We ran HSE06-D3(BJ)//r2SCAN+rVV10 on the etch step SF6(g) → 3 F (each on 1 Si) + SF3 (on 1 Si) (SF6 breaking its S-F bond) on unpassivated Si(100) surface, p(2×2) reconstruction with buckled dimers (1.18 nm² surface cell) (remark: not checked against measurements) and found that its adsorption energy before reaction (negative if bound) is -0.27 eV and its ΔE from the separated reactants to the product is -8.13 eV. When the reaction O-SiH2(NEt2)* + N2O → O-SiH(NEt2)(OH)* + N2 (oxidant's insertion; following O-H* + SiH2(NEt2)2 → O-SiH2(NEt2)* + HNEt2; the grafted Si is bonded to one O of the surface) on α-cristobalite SiO2(101) with 4.9 single silanols per nm² (1.63 nm² cell) is calculated with rev-vdW-DF2//r2SCAN+rVV10 (remark: not checked against measurements), the adsorption energy before reaction (negative if bound) is -0.19 eV, the E(separated products) − E(separated reactants) is -3.74 eV, the energy change from the separated reactants to the separated products, at the energetically preferred site found is -3.92 eV, the E(adsorbed products) − E(separated reactants), before desorption is -3.91 eV and the ΔE_des of the gaseous product is 0.17 eV.